Ag2GeSbS4 (Pmn21, no. 31), (110) facet, 10.3 Å thick | HSE06 hybrid DFT | calculated smallest direct gap: 2.394 eV
Cs5HF4 (I4/m, no. 87), neutral Cs self-interstitial (Cs_{i}), supercell of 30 atoms | DFT-LDA (remark: doubtful: the moment doesn't fit the electron count, so bands are partly filled on this k-mesh) | net spin moment of the cell: 0.759 μB | largest spin moment on one atom: 0.211 μB
Ga5AlP5As (P3m1), neutral Ga vacancy (site 1 of 5), 48-atom cell | DFT (PBEsol) (remark: doubtful: the moment doesn't fit the electron count, so bands are partly filled on this k-mesh) | net spin moment of the cell: 0.556 μB | largest spin moment on one atom: 0.144 μB
BaPtAl6 intermetallic (P4/mmm, no. 123), neutral Pt vacancy (V_{Pt}), 32-atom supercell, elemental reference states | PET-MAD-S 1.6 (machine-learned potential) | defect formation energy: 4.50 eV
lanthanum iron cobalt oxide La2FeCoO6 (R-3, no. 148) | r2SCAN meta-GGA (remark: doubtful) | hole mass (harmonic mean over directions): 3.426 m_e
RbTlS (P3m1), Te substituting for S, 1 in 9 | r2SCAN+D4 | substitution energy: 0.24 eV
PdPbF6 (R-3m) | HSE06 hybrid DFT | calculated band gap: 3.54 eV
Hf3S3Se2Te (Cm), sheet, 2 layers | HSE06+D3 | mean distance to the nearest neighbour: 2.589 Å | height between the outermost atoms: 9.865 Å | mean spacing of the layers: 6.425 Å